## orthorhombic YRe2SiC (Pnma)
isotropic Eliashberg theory in r2SCAN results
Tc obtained from the isotropic Eliashberg equations with the r²SCAN functional: 0.0 K

## orthorhombic LuNb2B4 (Immm)
isotropic Eliashberg theory in r2SCAN results
Tc obtained from the isotropic Eliashberg equations with the r²SCAN functional: 0.0 K

## tetragonal Ta5Ge3 (I4/mcm)
isotropic Eliashberg theory in r2SCAN results
Tc obtained from the isotropic Eliashberg equations with the r²SCAN functional: 0.7 K

## hexagonal DyHfB4 (P6/mmm)
isotropic Eliashberg theory in r2SCAN results
Tc obtained from the isotropic Eliashberg equations with the r²SCAN functional: 0.0 K

## Nb3AlC2 (P63/mmc)
isotropic Eliashberg theory in r2SCAN results
Tc obtained from the isotropic Eliashberg equations with the r²SCAN functional: 0.6 K

## rhombohedral La2Pt (R-3m)
isotropic Eliashberg theory in r2SCAN results
Tc obtained from the isotropic Eliashberg equations with the r²SCAN functional: 2.0 K

## MgZr4N5 (I4/m)
isotropic Eliashberg theory in r2SCAN results
Tc obtained from the isotropic Eliashberg equations with the r²SCAN functional: 2.7 K

## cubic La2Y2Rh3 (I213)
isotropic Eliashberg theory in r2SCAN results
Tc obtained from the isotropic Eliashberg equations with the r²SCAN functional: 1.3 K

## trigonal Pb2La4I3 (P-3m1)
isotropic Eliashberg theory in r2SCAN results
Tc obtained from the isotropic Eliashberg equations with the r²SCAN functional: 0.0 K

## hexagonal Mo2Ga2C (P63/mmc)
isotropic Eliashberg theory in r2SCAN results
Tc obtained from the isotropic Eliashberg equations with the r²SCAN functional: 0.0 K

## monoclinic NiPd2Sn4 (C2/m)
isotropic Eliashberg theory in r2SCAN results
Tc obtained from the isotropic Eliashberg equations with the r²SCAN functional: 0.0 K